* Ca4Li5Al3 (P2/m): DFT (LDA) electronic DOS in a window of about ±0.4 eV centered on the Fermi energy 0.607 states/eV per atom